## Pd2CuAl3 (P4/mmm), (101) surface, 8.6 Å film
r2SCAN results
density of states within about 0.2 eV of the Fermi level: 0.399 states/eV per atom

## beta-KBH4, (001) surface, film 16.3 angstroms in thickness
PBEsol results
ionization potential: 6.61 eV

## NaRhF6 (Fm-3m), (001) surface, 4.2 Å film
r2SCAN results
largest spin moment on one atom: 1.107 μB

## hexagonal PtFe3 (P63/mmc), (0001) surface, film 6.4 angstroms in thickness
PBEsol results
surface energy: 2.20 J/m²

## Sr3OsO6 (P-1), neutral O vacancy (site 2 of 3), 30-atom cell
PBEsol results
density of states within about 0.4 eV of the Fermi level: 0.314 states/eV per atom
spin polarisation near the Fermi level: 72.26 %
net spin moment of the cell: 8 μB
largest spin moment on one atom: 1.307 μB

## Cu2Ba3O5, (010) surface slab, thickness ≈ 8 Å, indices referred to the ordered cell, Pb substituted for the outermost Ba
PBEsol results
work function: 3.70 eV

## rhombohedral In4K3RbSb4H4 (R3m)
r2SCAN results
mean electron mass: 0.09 electron masses

## rhombohedral Mo3Te4 (R-3), bromine dopant on a tellurium site (Br_Te) (3-fold site), 1 out of 16
HSE06 results
remark: doubtful: it includes the strain energy of another functional's geometry
substitution energy: -0.65 eV

## CaPb3Cu4As4F4 (I4mm)
r²SCAN+SOC results
computed band gap: 0.00 eV

## orthorhombic Al3Ga3PAs5 (Pmm2), mercury dopant on a gallium site (Hg_Ga) (next to 3 As and 1 P), 1 out of 6
r2SCAN results
remark: doubtful
substitution energy: 1.90 eV

## trigonal PtIrSr6 (P-31c)
SCAN+rVV10 results
density of states within about 0.4 eV of the Fermi level: 0.586 states/eV per atom

## monoclinic Sn5Cu10Te13I2 (Cm), middle pair
HSE06 results
remark: doubtful: it includes the strain energy of another functional's geometry
interaction energy of the pair (negative for attraction): -1.076 eV